First-principles data

Calculations on cubic Mn2NbHf [Fm-3m, no. 225] with optB88-vdW yield an average DOS within approximately ±0.2 eV of the Fermi level of 0.808 states/eV per atom, an average Fermi velocity of 3.925 10⁵ m/s, a spin polarization near EF of -18.32 % and a max. atomic spin moment ms of 0.288 Bohr magnetons.
With r²SCAN+rVV10, we obtain for a 2D sheet of tetragonal Ni5GeS2 [I4/mmm, no. 139] (1L nanosheet) an energy of cleavage of 0.50 J/m2.
Calculations on a sheet of Hf2ZrS4Se2 [C2] (2 layers) with MGGAC yield an EA of 5.29 eV.
Calculations on tetragonal AlIn2ScN4 [I-4, no. 82] with PBEsol yield a direction-averaged hole mass mh (harmonic mean) of 3.544 m_e, a polycrystalline shear modulus in the Voigt-Reuss-Hill approximation of 58.35 GPa, a VRH Young's modulus of 155.3 GPa, a C11 of 194.9 GPa and a C12 of 130.5 GPa.